{"formula": "amorphous InGaZnO4 with a low mass density of 5.53 g cm⁻³", "case": "Ga atom (bonded to 4 O; 2.83 Å from the defect) at interstitial H (charge -1; as a hydroxyl; nearest metals Ga at 2.4 Å, In at 2.6 Å, In at 2.8 Å, Ga at 2.8 Å and In at 2.8 Å)", "xc": "r²SCAN", "remark": "such values missed their lab check; a learned potential made the glass; the structure isn't a minimum in HSE06; metals trap two of the electrons, and in HSE06 such forms are almost never as stable as charge +1; includes a lasting rearrangement of the glass", "quadrupole interaction constant C_Q of the ⁷¹Ga nucleus [MHz]": -10.6, "quadrupole asymmetry parameter η": 0.28}
{"formula": "amorphous form of Ga2O3", "case": "Ga atom (with a share of the trapped electrons; neighbours O at 1.87, 1.87 and 1.97 Å; nearest metal Ga at 2.45 Å; 1.27 Å from the defect) at an O vacancy (charge 0; the missing O was bonded to 3 Ga; nearest metals Ga at 1.3 Å, Ga at 1.7 Å, Ga at 3.0 Å, Ga at 3.2 Å and Ga at 3.3 Å)", "xc": "HSE06 on r2SCAN geometries", "remark": "such values missed their lab check; a learned potential made the glass; includes a lasting rearrangement of the glass", "quadrupole interaction constant C_Q of the ⁷¹Ga nucleus [MHz]": 21.8, "quadrupole asymmetry parameter η": 0.60}